Task: estimate the PBEsol result for rutile TiO2 with 2 Y for Ti and 1 O vacancy in 8 formula units (lowest arrangement found, (110) film clamped to the lattice of SnO2, space group Imm2, the ideal rutile cell's axes a ≤ b) (remark: not checked against measurements; for one orientation of the dopants).
Answer: lattice constant a 4.724 Å, lattice constant b 4.724 Å, lattice constant c 3.218 Å, volume per formula unit 35.77 Å³ and largest deviation of a cell angle from 90° 5.1 degrees

Task: estimate the r²SCAN-D4//ωB97X-D3(BJ) result for electron-impact cracking of Sb(SiH₃)₂ gas to Sb(SiH₃)⁺ + SiH₃ + 2e⁻ (remark: not checked against measurements).
Answer: thermochemical threshold energy at 0 K 10.64 eV

Task: estimate the HSE06 ΔSCF on r²SCAN+rVV10 geometries result for a C atom (in C5H9O2; bonded to 2 C and O) of reacted acetylacetone (enol) (turned into C5H9O2 (with H from the slab, on Si)) on H/Si(110) (1 ML, one H on each top Si) (surface concentration Γ = 0.80 nm⁻²) (remark: not checked against measurements; other products may be lower).
Answer: core-level C 1s binding-energy shift (relative to C bonded to O and 2 C in gaseous Hacac, 1.31, 1.38 and 1.49 Å from its heavy neighbours) -1.95 eV

Q: What does r2SCAN give for hydrogen hopping between interstitial positions in NbAl₃ (I4/mmm, #139) (highest saddle point for diffusion in the (001) plane, H coordinated by 2 Al and 1 Nb)?
A: The vibrational energy ħω of H in the fixed host (lower of two modes across the path) is 171 meV and the vibrational energy ħω of H in the fixed host (higher of two modes across the path) is 201 meV.